Computed values

B2 ThAs / PBEsol+SOC / formation energy: -1.1 eV/atom
Pr₂EuS₄ [No. 122] / PBE+U / formation energy: -2.4 eV/atom